First-principles data

At the r2SCAN+rVV10 with HSE06 band edges level, the point defect I(S) in 2H-WS2 in P6_3/mmc (remark: a charge may not be stable; this method missed its lab check) shows an ε(0/1-) − Ev of 1.48 eV and an Ec − ε(0/1-) of 0.10 eV.